Calculations on Ca4Hg3Sb (I4/mmm, tetragonal) with DFT-r2SCAN yield an imaginary dielectric function ε_2 (interband only) at 0.5 eV of 50, an imaginary dielectric function ε_2 (interband only) at 0.75 eV of 44, an imaginary dielectric function ε_2 (interband only) at 1 eV of 30, an imaginary dielectric function ε_2 (interband only) at 1.25 eV of 17, an imaginary dielectric function ε_2 (interband only) at 1.5 eV of 21 and an imaginary dielectric function ε_2 (interband only) at 2 eV of 13.
Calculations on C6H16Cu2N2O12 (P-1, triclinic) with r2SCAN+rVV10 yield an occupation n_2p per N atom of 3.6, a nitrogen 2p band centre (filled states only, valence band top at zero) of -4.22 eV, an occupation n_1s per H atom of 0.4, a hydrogen 1s band centre (filled states only, valence band top at zero) of -6.92 eV, an occupation n_3d per Cu atom of 9.2 and a copper 3d band centre (filled states only, valence band top at zero) of -1.73 eV.
Calculations on CaV(CO3)2 (R-3) with r2SCAN+U yield a calcium electric field gradient (V_zz) of -1.61 ×10²¹ V/m², a (V_xx − V_yy)/V_zz at the Ca site of 0.00, a size of the Ca NMR quadrupolar coupling C_Q of 1.58 MHz, a frequency of the uppermost Ca NQR line of 0.340 MHz, a vanadium electric field gradient (V_zz) of -0.03 ×10²¹ V/m² and a (V_xx − V_yy)/V_zz at the V site of 0.00.
Calculations on AgAuGa4 (P4/mmm, tetragonal) with DFT-r2SCAN yield an incompressibility of 76 GPa.